Calculated properties

Nb2PdSi2 (Immm, orthorhombic), under uniaxial strain of +1.5% in the [100] direction, other dimensions fixed by DFT (r2SCAN) -> softest optical mode frequency at q = 0 (negative if unstable) 108.5 1/cm
CsAg2CeCl6 (R3) by hybrid DFT (HSE06) -> total magnetic moment per atom 0.10 Bohr magnetons per atom
Ca2Rh3As (R-3m, rhombohedral) by HSE12s -> V/N 17.3 A^3/atom
Zr3Ir2In3 (P-62m, hexagonal) by hybrid DFT (HSE06) (remark: doubtful: it includes the strain energy of another functional's geometry) -> formation energy per atom -0.77 eV/atom
Mg4S2SeTe (I-42m, tetragonal) by SevenNet-l3i5 (machine-learned potential) -> softest optical mode frequency at q = 0 (negative if unstable) 87.25 1/cm
NaLiGeF6 (P312, trigonal) by PET-MAD-S 1.6 (machine-learned potential) (remark: without LO-TO splitting) -> highest phonon wavenumber at q = 0 (without LO–TO splitting) 602 1/cm
Al5P2As2Sb (R3m, rhombohedral) by hybrid DFT (HSE06) -> calculated min. direct gap 1.459 eV
AgH4MoNO4 (I-4) by rVV10 -> formation energy per atom -1.01 eV/atom
MgCd3Hg2S6 (P3m1), -0.8% uniaxial strain along [11-20] by DFT-PBEsol (remark: without LO-TO splitting) -> highest phonon wavenumber at q = 0 (without LO–TO splitting) 359 1/cm
BaCaAg2Sn2 (C2) by DFT-PBEsol -> V/N 26.4 A^3/atom
Be4CdS5 (I-4m2, tetragonal) by PBEsol0 -> calculated min. direct gap 4.433 eV
Hg7S6Se (R3m) by Stillinger-Weber (force field) (remark: without LO-TO splitting) -> highest phonon wavenumber at q = 0 (without LO–TO splitting) 347 1/cm
Ca3Cu2Zn2P4 (P-3m1, trigonal), -4.5% uniaxial deformation along [0001] by DFT (r2SCAN) (remark: without LO-TO splitting) -> highest phonon wavenumber at q = 0 (without LO–TO splitting) 335 1/cm
Mg3BeN2O (P4/mmm) by TPSS -> V/N 10.4 A^3/atom
GaAl2N3 (P3m1), -1% biaxial strain in the (0001) plane by DFT (r2SCAN) -> V/N 10.6 A^3/atom
BiMoN3 (Pmc21), on the lattice of YMoN3 by DFT-PBEsol -> softest optical mode frequency at q = 0 (negative if unstable) 50.78 1/cm